Simulation summary

At the DD-PBE0 on HSE06 geometries level, the Sc-N pair (Sc$_{Al}$–N$_{i}$) in w-aluminium nitride (charge 0, spin 1/2, about Cs symmetry, nucleus: Al with 4 N at 1.87 to 1.90 Å, 4.49 Å from the atom with the most spin, mean of 2 alike) shows an e²qQ/h of ²⁷Al of 2.14 MHz and a Voronoi atomic spin population ρ of 0.005 electrons.